| Compound | Space group | Case | Theory | Remark | Marcus barrier for electron capture in charge state -2 [eV] |
|---|---|---|---|---|---|
| ordered Hf0.5Zr0.5O2 | No. 7 | tantalum dopant on a hafnium site, net spin 1 μB at charge -2 and 0 μB at charge -3 | HSE | one charge is never the lowest (negative U); the carrier changes its orbital on the way; such barriers missed their lab check, and real ones can be far lower | 0.07 |